Simulation summary

According to r2SCAN+U shifted to the HSE06 gap, Pb₅Ti₅O₁₄ [P1, no. 1] has a calculated excess of the optical onset over the energy gap of 0.09 eV, an absorption threshold for vertical transitions at α = 10 μm⁻¹ of 1.96 eV, a coefficient of direct absorption for 589 nm light of 13 per μm and a maximum theoretical PV efficiency for a 0.5-micrometer-thick absorber (direct absorption only) of 29.5 %.

According to r2SCAN, Sc3Se [I-4] has a calculated electronic band gap of 0.0 eV.

At the r2SCAN level, Ru2RhPt [P4mm] shows an optical reflectivity R at 450 nm of 75 %, an optical reflectivity R at 550 nm of 79 %, an optical reflectivity R at 633 nm of 79 % and an optical reflectivity R at 650 nm of 80 %.

According to r2SCAN, Y2NiZn16 [R3m] has a formation energy from the elements of -0.3 eV/atom.

According to r2SCAN, HfCoSi [Cmcm, no. 63] has a V_zz at the Hf nucleus of -3.98 ×10²¹ V/m², a η_Q(Hf) of 0.29, an unsigned quadrupole coupling constant (QCC) of Hf of 324 MHz, a position of the highest-frequency peak in the hafnium NQR spectrum of 68.9 MHz, a V_zz at the Co nucleus of 3.19 ×10²¹ V/m² and a η_Q(Co) of 0.27.

At the r2SCAN+rVV10 level, InAs₂Se₆ [C2/c, no. 15] shows a plasma frequency of 1.06 eV, a root-mean-square Fermi velocity of 4.16 ×10⁵ m/s, a ρ_0 × λ of 201 ×10⁻¹⁶ Ω m², an ω_p,min of 0.13 eV, a highest plasma frequency ω_p in any direction of 1.80 eV and a resistivity scaling figure of merit ρλ for the best axis of 70.7 ×10⁻¹⁶ Ω m².

At the r2SCAN shifted to the HSE06 gap level, Ca₂GeAs₂ [Cmc2₁, no. 36] shows a calculated excess of the optical onset over the energy gap of 0.38 eV, an absorption threshold for vertical transitions at α = 10 μm⁻¹ of 1.77 eV, a coefficient of direct absorption for 589 nm light of 21 per μm and a maximum theoretical PV efficiency for a 0.5-micrometer-thick absorber (direct absorption only) of 12.5 %.

At the r2SCAN+rVV10 level, C₁₃H₁₀N₄ [Cc, no. 9] shows an energy separation between the two highest valence bands of 0.00 eV.

According to r2SCAN, V₆WGe [Pm3̄, no. 200] has a shear modulus of 85.0 GPa, a Young's modulus of 224 GPa, a Poisson ratio of 0.32, a density of 8.51 g cm⁻³, a bulk modulus B of 204 GPa and a Ranganathan–Ostoja-Starzewski anisotropy index of 0.00.

At the r2SCAN level, EuBe₃O₄ [P6̄2c, no. 190] shows a mean Bader charge on europium atoms of 1.60 e, a mean Bader charge on beryllium atoms of 1.75 e and a mean Bader charge on oxygen atoms of -1.71 e.

At the r2SCAN+rVV10 level, C₁₅H₁₇N₃O₄ [P1̄, no. 2] shows an electron effective mass m* of 12.00 m0.

At the r2SCAN+rVV10 level, Ba₃SnAs₃ [Pnma, no. 62] shows a n(Ba 5p) per atom summed over filled states of 6.0, a mean energy of the filled barium 5p states measured from the Fermi level of -14.23 eV, a n(Sn 5s) per atom summed over filled states of 1.5, a mean energy of the filled tin 5s states measured from the Fermi level of -7.93 eV, a n(Sn 5p) per atom summed over filled states of 2.5 and a n(As 4s) per atom summed over filled states of 1.8.

At the r2SCAN level, RhSbO₄ [P2₁/c, no. 14] shows an electron effective mass m* of 0.99 m0.

At the r2SCAN level, Ti3Sn [Pm-3n] shows a net magnetization of 0.9 μB per atom.

According to r2SCAN, CaPt₃Ge [P4mm, no. 99] has a mean Bader atomic volume of calcium of 12.9 Å³, a mean Bader atomic volume of platinum of 21.7 Å³ and a mean Bader atomic volume of germanium of 14.5 Å³.

At the r2SCAN level, CrNiPd₄ [C2/m, no. 12] shows a n(Cr 3d) per atom summed over filled states of 4.8, a mean energy of the filled chromium 3d states measured from the Fermi level of -1.90 eV, a n(Ni 3d) per atom summed over filled states of 8.7, a mean energy of the filled nickel 3d states measured from the Fermi level of -1.87 eV, a n(Pd 4d) per atom summed over filled states of 9.3 and a mean energy of the filled palladium 4d states measured from the Fermi level of -2.91 eV.